{"compound": "tantalum dioxyfluoride", "space_group": "P2₁/c", "method": "r2SCAN+rVV10", "interlayer sliding barrier [meV Å⁻²]": 4.59}
{"compound": "As₂TeSeS", "space_group": "P1", "method": "r2SCAN+D4", "interlayer sliding barrier [meV Å⁻²]": 2.82, "interlayer sliding barrier (at the harder gap if there are two) [meV Å⁻²]": 2.82}
{"compound": "Ti₆YCl₁₆", "space_group": "P3̄m1", "method": "r2SCAN+rVV10", "interlayer sliding barrier [meV Å⁻²]": 1.19, "interlayer sliding barrier (at the harder gap if there are two) [meV Å⁻²]": 1.19}
{"compound": "thallium oxychloride", "space_group": "R3̄m", "method": "rev-vdW-DF2", "interlayer sliding barrier [meV Å⁻²]": 1.03, "interlayer sliding barrier (at the harder gap if there are two) [meV Å⁻²]": 1.03}
{"compound": "rhombohedral CrCl3", "space_group": "R-3", "method": "r2SCAN+rVV10", "interlayer sliding barrier [meV Å⁻²]": 0.96, "interlayer sliding barrier (at the harder gap if there are two) [meV Å⁻²]": 0.96}
{"compound": "Ta₃As₂Te₂", "space_group": "R3m", "method": "r2SCAN+rVV10", "interlayer sliding barrier [meV Å⁻²]": 1.61, "interlayer sliding barrier (at the harder gap if there are two) [meV Å⁻²]": 1.61}
{"compound": "CdCl2-type cobalt chloride", "method": "r2SCAN+rVV10", "interlayer sliding barrier [meV Å⁻²]": 1.06, "interlayer sliding barrier (at the harder gap if there are two) [meV Å⁻²]": 1.06}
{"compound": "Sc₂CF₂", "space_group": "R3̄m", "method": "r2SCAN+rVV10", "interlayer sliding barrier [meV Å⁻²]": 10.07, "interlayer sliding barrier (at the harder gap if there are two) [meV Å⁻²]": 10.07}
{"compound": "BP₂", "space_group": "Cmc2₁", "method": "r2SCAN+rVV10", "interlayer sliding barrier [meV Å⁻²]": 3.40, "interlayer sliding barrier (at the harder gap if there are two) [meV Å⁻²]": 3.40}
{"compound": "Lu₂CCl₂", "space_group": "R3̄m", "method": "r2SCAN+rVV10", "interlayer sliding barrier [meV Å⁻²]": 1.12, "interlayer sliding barrier (at the harder gap if there are two) [meV Å⁻²]": 1.12}
{"compound": "UO2F2", "space_group": "R-3m", "method": "r2SCAN+D4", "interlayer sliding barrier [meV Å⁻²]": 2.76, "interlayer sliding barrier (at the harder gap if there are two) [meV Å⁻²]": 2.76}